DFT-r2SCAN predicts that Mo4BeB3 (Pmm2) has a B–B nearest-neighbor distance of 1.86 angstrom, a Be–B nearest-neighbor distance of 1.92 angstrom, a Mo–B nearest-neighbor distance of 2.33 angstrom and a Mo–Be nearest-neighbor distance of 2.34 angstrom.
DFT-r2SCAN predicts that Pd2SnAs (P21/c) has a Pd–As nearest-neighbor distance of 2.51 angstrom and a Pd–Sn nearest-neighbor distance of 2.71 angstrom.
DFT-r2SCAN gives Ca2Rh5AlSi2 (P4/mbm) a Rh–Si nearest-neighbor distance of 2.36 angstrom, a Rh–Al nearest-neighbor distance of 2.68 angstrom and a Ca–Si nearest-neighbor distance of 2.81 angstrom.
r²SCAN+U gives Rb2Mg3NpF12 (R-3m) a Mg–F nearest-neighbor distance of 1.94 angstrom, a Np–F nearest-neighbor distance of 2.25 angstrom and a Rb–F nearest-neighbor distance of 2.81 angstrom.
r²SCAN+rVV10 predicts that K3P2 (C2/c) has a P–P nearest-neighbor distance of 2.17 angstrom, a K–P nearest-neighbor distance of 3.25 angstrom and a K–K nearest-neighbor distance of 3.35 angstrom.
DFT-r2SCAN gives CeNi2Sb2 (P4/nmm) a Ni–Sb nearest-neighbor distance of 2.50 angstrom and a Ce–Ni nearest-neighbor distance of 3.26 angstrom.
r²SCAN+rVV10 gives PdS2O6F2 (P-3) a S–O nearest-neighbor distance of 1.45 angstrom, a S–F nearest-neighbor distance of 1.56 angstrom and a Pd–O nearest-neighbor distance of 2.21 angstrom.
r²SCAN+rVV10 predicts that Cs6Au2ICl3 (C2/m) has a Cs–Cl nearest-neighbor distance of 3.41 angstrom, a Cs–Au nearest-neighbor distance of 3.59 angstrom and a Cs–I nearest-neighbor distance of 3.72 angstrom.
DFT-r2SCAN predicts that La4PtIn (F-43m) has a La–Pt nearest-neighbor distance of 3.00 angstrom, an In–In nearest-neighbor distance of 3.24 angstrom and a La–In nearest-neighbor distance of 3.49 angstrom.
DFT-r2SCAN predicts that Cs3Re2SF10 (I4/mmm) has a Re–F nearest-neighbor distance of 1.94 angstrom, a Re–S nearest-neighbor distance of 2.13 angstrom and a Cs–F nearest-neighbor distance of 3.08 angstrom.
DFT-r2SCAN predicts that LaRh5Sn2 (Immm) has a Rh–Sn nearest-neighbor distance of 2.57 angstrom and a La–Rh nearest-neighbor distance of 3.20 angstrom.
DFT-r2SCAN gives Sc4CuAu2Zn (R-3m) a Sc–Cu nearest-neighbor distance of 2.83 angstrom, a Sc–Au nearest-neighbor distance of 2.86 angstrom and a Sc–Zn nearest-neighbor distance of 2.91 angstrom.